At the DFT (PBEsol) level, WO3 [Pm-3m] shows a calculated min. direct gap of 1.619 eV. When WO3 (P21/c) is measured, the smallest direct gap is 3.5 eV (direct optical gap, photoelectrochemical).

At the PET-OMat-S (machine-learned potential) level, akimotoite (MgSiO₃) (-1.5% (0001) biaxial strain) shows an energy difference ΔE with respect to the unstrained lattice of 6.870 meV atom⁻¹ and an average in-plane normal stress (+ tensile, − compressive) of -8.262 GPa.